First-principles data

We ran r2SCAN, from the optical spectrum on Ta2W in I4/mmm and found that its plasma frequency of the conduction electrons is 7.03 eV.
When CaGaSi in P-6m2, #187 (wavelength: 480, thickness: 10) is calculated with r2SCAN, from the optical spectrum, the plasma frequency of the conduction electrons is 4.50 eV.